Relaxed structures from a DFT study of SiMe4 adsorbed on amorphous HfO2 with 6.7 F per nm²

They can include metastable forms and reference structures, such as a clean host or a free molecule. Learned potentials proposed many of the starting structures, and made any amorphous part.

A slab (C4F8H18Hf28O55Si), relaxed in r2SCAN+rVV10 with the first 49 atoms held:
114
Lattice="11.0452 0 0 -0.3012 10.8186 0 0 0 34" pbc="T T F"
H 3.936 6.808 5
O 4.146 7.473 5.655
H 0.503 1.544 6.021
H 2.618 3.776 6.006
O 1.034 0.885 6.479
O 1.971 3.436 6.627
H 6.892 8.544 6.691
O 1.544 9.102 6.869
O 9.528 8.735 7.066
Hf 3.057 7.979 7.209
H 4.377 10.627 7.22
O 2.018 6.307 7.3
O 4.565 9.685 7.311
O 6.901 8.257 7.61
Hf -0.088 9.996 7.559
O 10.165 4.413 7.75
Hf 2.333 1.742 7.914
O 4.261 1.958 7.916
Hf 1.026 4.792 7.981
H 6.879 6.044 7.958
O 9.872 0.572 8.287
O 6.962 5.309 8.578
O 7.571 2.533 8.751
Hf 8.725 8.243 8.782
O 1.72 0.124 8.932
Hf 5.617 9.168 9.042
O 1.548 3.061 9.13
Hf 8.717 4.309 9.109
O 3.958 7.954 9.117
Hf 5.618 2.347 9.356
O 9.403 6.454 9.389
O 10.53 9.066 9.431
O 5.564 0.263 9.567
Hf 8.797 1.012 9.78
O 7.66 9.826 9.836
O 0.983 5.385 9.872
O 5.046 4.194 9.951
O 6.887 7.56 9.973
O 9.74 2.813 10.215
Hf 6.206 5.764 10.69
O 1.466 8.172 10.661
Hf 0.733 10.249 10.7
Hf -0.152 6.857 10.828
Hf 0.517 3.438 10.92
O 7.726 4.499 10.956
O 4.279 2.079 11.061
O 6.846 1.814 11.203
Hf 3.387 7.977 11.179
O 5.192 9.052 11.168
O 9.958 0.181 11.252
O 0.981 1.499 11.356
O 4.181 6.146 11.36
O 10.298 5.041 11.615
O 2.766 10.187 11.58
Hf 5.171 0.324 11.652
Hf 4.038 3.959 11.817
O 9.401 8.119 11.822
Hf 7.385 8.713 11.758
O 2.05 4.095 12.187
O 6.862 6.837 12.388
Hf 7.391 3.188 12.599
O 6.701 10.459 12.563
O 5.778 4.407 12.655
O 0.41 9.888 12.73
O 0.404 6.85 12.934
Hf 10.732 1.056 12.987
O 2.978 8.086 13.237
O 8.797 1.777 13.29
O -0.044 3.137 13.257
O 4.422 0.137 13.536
O 3.801 2.731 13.541
Hf 10.305 5.122 13.602
Hf 2.22 10.105 13.75
O 8.318 4.722 13.76
Hf 10.118 8.604 13.771
O 7.864 8.64 13.937
O 1.526 1.172 14.034
O 6.416 1.938 13.999
Hf 1.922 3.292 14.123
Hf 7.79 0.285 14.229
Hf 7.492 6.593 14.241
O 9.506 10.506 14.328
O 3.322 5.16 14.376
Hf 1.911 6.852 14.403
O 9.488 6.806 14.624
O 0.864 5.017 14.841
F 5.48 7.108 14.775
Hf 4.63 1.593 14.92
O 0.953 8.602 14.867
F 3.34 0.006 15.637
F 6.272 0.134 15.663
F 5.22 3.503 15.809
Hf 4.638 5.485 15.779
H 8.095 2.253 15.912
F 2.871 2.63 15.87
F 6.782 5.541 15.917
H 9.73 1.538 16.141
F 3.176 7.039 16.058
C 8.761 1.726 16.607
H 9.079 4.923 16.776
H 8.32 0.778 16.931
H 10.71 4.314 17.097
C 9.717 4.455 17.53
F 4.252 5.276 17.625
Si 8.971 2.847 18.119
H 6.611 3.618 18.161
H 9.821 5.168 18.353
H 0.045 1.798 18.868
C 7.287 3.133 18.868
H 6.824 2.192 19.18
C 10.116 1.996 19.322
H 9.706 1.043 19.661
H 7.35 3.773 19.751
H 10.286 2.616 20.206

A slab (C4F8H18Hf28O55Si), relaxed in r2SCAN+rVV10 with the first 49 atoms held:
114
Lattice="11.0452 0 0 -0.3012 10.8186 0 0 0 34" pbc="T T F"
H 3.936 6.808 5
O 4.146 7.473 5.655
H 0.503 1.544 6.021
H 2.618 3.776 6.006
O 1.034 0.885 6.479
O 1.971 3.436 6.627
H 6.892 8.544 6.691
O 1.544 9.102 6.869
O 9.528 8.735 7.066
Hf 3.057 7.979 7.209
H 4.377 10.627 7.22
O 2.018 6.307 7.3
O 4.565 9.685 7.311
O 6.901 8.257 7.61
Hf -0.088 9.996 7.559
O 10.165 4.413 7.75
Hf 2.333 1.742 7.914
O 4.261 1.958 7.916
Hf 1.026 4.792 7.981
H 6.879 6.044 7.958
O 9.872 0.572 8.287
O 6.962 5.309 8.578
O 7.571 2.533 8.751
Hf 8.725 8.243 8.782
O 1.72 0.124 8.932
Hf 5.617 9.168 9.042
O 1.548 3.061 9.13
Hf 8.717 4.309 9.109
O 3.958 7.954 9.117
Hf 5.618 2.347 9.356
O 9.403 6.454 9.389
O 10.53 9.066 9.431
O 5.564 0.263 9.567
Hf 8.797 1.012 9.78
O 7.66 9.826 9.836
O 0.983 5.385 9.872
O 5.046 4.194 9.951
O 6.887 7.56 9.973
O 9.74 2.813 10.215
Hf 6.206 5.764 10.69
O 1.466 8.172 10.661
Hf 0.733 10.249 10.7
Hf -0.152 6.857 10.828
Hf 0.517 3.438 10.92
O 7.726 4.499 10.956
O 4.279 2.079 11.061
O 6.846 1.814 11.203
Hf 3.387 7.977 11.179
O 5.192 9.052 11.168
O 9.958 0.185 11.261
O 0.988 1.503 11.346
O 4.185 6.147 11.361
O 10.291 5.047 11.608
O 2.79 10.201 11.586
Hf 5.146 0.305 11.658
Hf 7.386 8.711 11.736
Hf 4.028 3.966 11.796
O 9.412 8.121 11.8
O 2.044 4.125 12.177
O 6.855 6.84 12.392
O 6.679 10.443 12.519
Hf 7.375 3.16 12.631
O 5.765 4.369 12.659
O 0.434 9.903 12.72
O 0.396 6.865 12.929
Hf 10.751 1.078 12.988
O -0.043 3.161 13.238
O 2.97 8.104 13.232
O 8.816 1.796 13.32
O 3.774 2.775 13.536
O 4.447 0.16 13.585
Hf 10.28 5.137 13.59
O 8.292 4.745 13.755
Hf 10.141 8.614 13.75
Hf 2.229 10.124 13.759
O 7.903 8.679 13.887
O 1.542 1.207 14.02
Hf 1.894 3.344 14.117
Hf 7.87 0.182 14.181
O 6.436 1.837 14.154
Hf 7.498 6.624 14.246
O 9.58 10.52 14.332
O 3.296 5.229 14.378
Hf 1.894 6.871 14.397
O 9.487 6.827 14.618
F 5.479 7.189 14.74
O 0.827 5.042 14.841
Hf 4.577 1.686 14.93
O 0.954 8.631 14.862
F 3.3 0.029 15.636
F 5.196 3.65 15.674
Hf 4.623 5.594 15.774
F 2.818 2.726 15.872
F 6.772 5.651 15.939
F 6.822 10.626 15.94
F 3.145 7.113 16.058
H 5.861 1.163 16.868
H 5.35 9.041 17.202
H 4.075 1.306 17.343
F 4.248 5.329 17.617
C 5.121 1.375 17.654
H 3.679 9.137 17.758
H 5.305 2.377 18.041
C 4.72 9.178 18.085
H 7.56 10.712 18.568
H 4.888 8.337 18.763
Si 5.115 10.804 18.912
C 7.209 0.047 19.43
H 7.465 1.009 19.881
H 3.24 0.267 20.071
H 7.132 10.087 20.163
C 4.289 0.276 20.373
H 4.491 1.238 20.849
H 4.12 10.317 21.128

A slab (C4F8H18Hf28O55Si), relaxed in r2SCAN+rVV10 with the first 49 atoms held:
114
Lattice="11.0452 0 0 -0.3012 10.8186 0 0 0 34" pbc="T T F"
H 3.936 6.808 5
O 4.146 7.473 5.655
H 0.503 1.544 6.021
H 2.618 3.776 6.006
O 1.034 0.885 6.479
O 1.971 3.436 6.627
H 6.892 8.544 6.691
O 1.544 9.102 6.869
O 9.528 8.735 7.066
Hf 3.057 7.979 7.209
H 4.377 10.627 7.22
O 2.018 6.307 7.3
O 4.565 9.685 7.311
O 6.901 8.257 7.61
Hf -0.088 9.996 7.559
O 10.165 4.413 7.75
Hf 2.333 1.742 7.914
O 4.261 1.958 7.916
Hf 1.026 4.792 7.981
H 6.879 6.044 7.958
O 9.872 0.572 8.287
O 6.962 5.309 8.578
O 7.571 2.533 8.751
Hf 8.725 8.243 8.782
O 1.72 0.124 8.932
Hf 5.617 9.168 9.042
O 1.548 3.061 9.13
Hf 8.717 4.309 9.109
O 3.958 7.954 9.117
Hf 5.618 2.347 9.356
O 9.403 6.454 9.389
O 10.53 9.066 9.431
O 5.564 0.263 9.567
Hf 8.797 1.012 9.78
O 7.66 9.826 9.836
O 0.983 5.385 9.872
O 5.046 4.194 9.951
O 6.887 7.56 9.973
O 9.74 2.813 10.215
Hf 6.206 5.764 10.69
O 1.466 8.172 10.661
Hf 0.733 10.249 10.7
Hf -0.152 6.857 10.828
Hf 0.517 3.438 10.92
O 7.726 4.499 10.956
O 4.279 2.079 11.061
O 6.846 1.814 11.203
Hf 3.387 7.977 11.179
O 5.192 9.052 11.168
O 9.957 0.181 11.253
O 0.981 1.499 11.356
O 4.181 6.146 11.361
O 10.298 5.041 11.615
O 2.766 10.187 11.579
Hf 5.171 0.323 11.651
Hf 4.038 3.959 11.817
O 9.401 8.119 11.822
Hf 7.384 8.713 11.758
O 2.05 4.095 12.187
O 6.862 6.837 12.388
Hf 7.391 3.187 12.599
O 6.7 10.459 12.563
O 5.778 4.406 12.655
O 0.41 9.888 12.73
O 0.404 6.85 12.934
Hf 10.731 1.056 12.987
O 2.977 8.086 13.237
O 8.796 1.777 13.293
O -0.044 3.138 13.257
O 4.421 0.138 13.535
O 3.8 2.732 13.541
Hf 10.305 5.122 13.602
Hf 2.22 10.105 13.749
O 8.318 4.722 13.76
Hf 10.118 8.604 13.771
O 7.863 8.64 13.937
O 1.526 1.173 14.034
O 6.417 1.937 14.001
Hf 1.921 3.292 14.123
Hf 7.79 0.283 14.23
Hf 7.492 6.593 14.241
O 9.506 10.506 14.329
O 3.321 5.161 14.376
Hf 1.91 6.852 14.403
O 9.488 6.806 14.625
O 0.863 5.017 14.841
F 5.48 7.109 14.774
Hf 4.629 1.592 14.92
O 0.953 8.602 14.867
F 3.339 0.005 15.637
F 6.267 0.131 15.661
F 5.219 3.505 15.806
Hf 4.638 5.487 15.778
H 8.115 2.231 15.908
F 2.87 2.63 15.87
F 6.782 5.542 15.918
F 3.176 7.04 16.058
H 9.733 1.495 16.185
C 8.755 1.699 16.624
H 9.117 4.889 16.765
H 8.292 0.76 16.942
H 10.727 4.254 17.138
C 9.726 4.42 17.543
F 4.25 5.277 17.624
Si 8.932 2.834 18.129
H 6.587 3.646 18.083
H 9.822 5.142 18.358
C 7.23 3.158 18.819
H -0.043 1.752 18.971
H 6.74 2.231 19.126
C 10.017 1.979 19.385
H 9.572 1.039 19.723
H 7.274 3.809 19.695
H 10.165 2.608 20.266

A slab (C4F8H18Hf28O55Si), relaxed in r2SCAN+rVV10 with the first 49 atoms held:
114
Lattice="11.0452 0 0 -0.3012 10.8186 0 0 0 34" pbc="T T F"
H 3.936 6.808 5
O 4.146 7.473 5.655
H 0.503 1.544 6.021
H 2.618 3.776 6.006
O 1.034 0.885 6.479
O 1.971 3.436 6.627
H 6.892 8.544 6.691
O 1.544 9.102 6.869
O 9.528 8.735 7.066
Hf 3.057 7.979 7.209
H 4.377 10.627 7.22
O 2.018 6.307 7.3
O 4.565 9.685 7.311
O 6.901 8.257 7.61
Hf -0.088 9.996 7.559
O 10.165 4.413 7.75
Hf 2.333 1.742 7.914
O 4.261 1.958 7.916
Hf 1.026 4.792 7.981
H 6.879 6.044 7.958
O 9.872 0.572 8.287
O 6.962 5.309 8.578
O 7.571 2.533 8.751
Hf 8.725 8.243 8.782
O 1.72 0.124 8.932
Hf 5.617 9.168 9.042
O 1.548 3.061 9.13
Hf 8.717 4.309 9.109
O 3.958 7.954 9.117
Hf 5.618 2.347 9.356
O 9.403 6.454 9.389
O 10.53 9.066 9.431
O 5.564 0.263 9.567
Hf 8.797 1.012 9.78
O 7.66 9.826 9.836
O 0.983 5.385 9.872
O 5.046 4.194 9.951
O 6.887 7.56 9.973
O 9.74 2.813 10.215
Hf 6.206 5.764 10.69
O 1.466 8.172 10.661
Hf 0.733 10.249 10.7
Hf -0.152 6.857 10.828
Hf 0.517 3.438 10.92
O 7.726 4.499 10.956
O 4.279 2.079 11.061
O 6.846 1.814 11.203
Hf 3.387 7.977 11.179
O 5.192 9.052 11.168
O 9.942 0.186 11.267
O 0.972 1.496 11.354
O 4.182 6.145 11.364
Hf 5.172 0.325 11.648
O 10.296 5.041 11.609
O 2.761 10.185 11.572
Hf 4.035 3.957 11.82
O 9.4 8.119 11.823
Hf 7.386 8.711 11.753
O 2.046 4.091 12.197
O 6.866 6.836 12.387
O 6.703 10.459 12.549
Hf 7.393 3.184 12.603
O 5.779 4.4 12.658
O 0.404 9.89 12.731
O 0.401 6.857 12.93
Hf 10.729 1.059 12.997
O 2.975 8.087 13.234
O 8.797 1.779 13.329
O -0.044 3.142 13.257
O 4.414 0.135 13.524
O 3.797 2.729 13.535
Hf 10.307 5.13 13.593
Hf 2.219 10.104 13.744
O 8.319 4.724 13.764
Hf 10.118 8.607 13.774
O 7.86 8.648 13.937
O 1.536 1.172 14.025
O 6.417 1.922 13.993
Hf 1.921 3.289 14.14
Hf 7.779 0.261 14.225
Hf 7.491 6.594 14.243
O 3.318 5.148 14.384
Hf 1.911 6.854 14.405
O 9.508 10.51 14.352
O 9.487 6.81 14.627
O 0.859 5.038 14.836
F 5.469 7.094 14.751
Hf 4.634 1.585 14.909
O 0.949 8.601 14.869
F 6.234 0.074 15.617
F 3.032 10.81 15.63
F 5.259 3.508 15.785
Hf 4.642 5.473 15.775
H 8.245 2.167 15.927
F 2.944 2.614 15.867
H -0.044 2.862 15.916
F 6.786 5.571 15.931
F 3.182 7.04 16.055
H 8.882 0.609 16.609
H 0.639 1.524 16.85
C 8.423 1.58 16.839
C 0.203 2.522 16.929
H 9.013 4.804 17.097
H 7.468 1.411 17.333
H 0.957 3.195 17.338
F 4.217 5.244 17.613
Si 9.65 2.549 17.893
C 9.053 4.307 18.069
H 8.051 4.359 18.502
H 9.727 4.884 18.708
H 10.168 0.682 19.442
C 9.842 1.719 19.552
H 8.902 1.717 20.108
H 10.587 2.235 20.162
